Simulation summary

| formula | theory | remark | static dielectric constant ε_0 |
|---|---|---|---|
| a-(Al₂O₃)₀.₆₀₆(Ta₂O₅)₀.₂₂₉(TiO₂)₀.₁₆₅ | r²SCAN | a learned potential made the glass | 12.424 |
| a-Ge₄₂Se₂₅S₃₃ (at.%) | r²SCAN | a learned potential made the glass | 13.879 |
| amorphous Hf61Al22Sc9Y8 oxynitride with 9% N | r²SCAN | a learned potential made the glass | 18.517 |
| amorphous Hf65Ta23La12 oxide | r²SCAN | a learned potential made the glass | 19.175 |
| a-As₁₈Sb₂₄Se₅₈ (at.%) | r²SCAN | a learned potential made the glass | 18.389 |
| a-Si₃₉C₂₉H₁₈N₁₄ (mass density 1.949 g cm⁻³) | r²SCAN | a learned potential made the glass | 6.811 |
| a-(SnO₂)₀.₇₄(Ga₂O₃)₀.₁₅₆(MgO)₀.₁₀₄ | r²SCAN | a learned potential made the glass | 13.278 |
| a-Ge₃₇Se₆₃ (at.%) | r²SCAN | a learned potential made the glass | 10.950 |